r2SCAN+U predicts that tetragonal AlFeSr2O6 in P4/mmm has a vibrational free energy at 50 K of 59 meV atom⁻¹, a vibrational free energy at 100 K of 58 meV atom⁻¹, a vibrational free energy at 200 K of 49 meV atom⁻¹, a vibrational free energy at 298 K of 33 meV atom⁻¹, a vibrational free energy at 600 K of -56 meV atom⁻¹ and a vibrational free energy at 1000 K of -230 meV atom⁻¹.